First-principles data

SevenNet-l3i5 (machine-learned potential) run on Ta3MoAsP3 [Amm2] finished: bulk modulus B = 210 GPa